HSE06 predicts that a neutral Bi monovacancy in As1 Bi1 Sc2 Zr2 (I4mm) (30-atom host supercell, chemical potentials taken from the elemental phases) (remark: doubtful: it includes the strain energy of another functional's geometry) has an E<sub>f</sub> of 3.82 eV.

HISS gives the (110) surface of SnPtGe (F-43m) (8.8 Å film) a density of electronic states g(E) within roughly 0.2 eV on either side of the Fermi level of 0.254 states/eV per atom.

optB88-vdW predicts that the (010) surface of NbV2C (Cmcm) (13.2 Å film) has a work function of 4.07 eV.

WC gives the (110) surface plane of Ag1 La1 Y1 Zn1 (P4mm) (d<sub>slab</sub> = 10.2 Å) a calculated band gap of 0.00 eV.